Simulation summary

Calculations on Gd₅Bi₃ [P6₃/mcm] with r2SCAN yield a bulk modulus of 57 GPa.
With r2SCAN, we obtain for NaCaBO3 [Pc] a bulk modulus of 73 GPa.
With r²SCAN+U, we obtain for Fe₉Ga₂O₁₂ [P1̄] a bulk modulus of 171 GPa.
Calculations on In2Ge2O7 [Fd-3m] with r2SCAN yield a bulk modulus of 227 GPa.
In experiments on Ba2YCu3O7 (Pmmm), the bulk modulus is 72.5 GPa (200 K, bulk YBCO with microcracks). With r²SCAN+rVV10, we obtain for YBCO (Ba2YCu3O7) a bulk modulus of 134 GPa.
Calculations on Cd₃Zr₂O₇ [Cmc2₁] with r2SCAN yield a bulk modulus of 165 GPa.
Calculations on Ca₅TaN₅ [Pbcm] with r2SCAN yield a bulk modulus of 94 GPa.
With r²SCAN+rVV10, we obtain for HgIn₄P₄S [R3m] a bulk modulus of 69 GPa.
With r2SCAN, we obtain for TlZn₃GaO₆ [R3m] a bulk modulus of 158 GPa.
Calculations on Mg2Ge2AsP3 [C2] with r2SCAN yield a bulk modulus of 68 GPa.
With r²SCAN+rVV10, we obtain for Th₂Zn₂Te [R3̄m] a bulk modulus of 83 GPa.
Calculations on copper thiophosphate (Cu₃PS₄) [Pmn2₁] with r²SCAN+rVV10 yield a bulk modulus of 92 GPa.